DFT results

When cubic cesium cadmium trichloride (Pm-3m, #221) (under biaxial strain of -3% in the (001) plane) is calculated with PBE, the E_strain is 10.83 meV/atom and the average in-plane stress (tensile positive) is -2.050 GPa.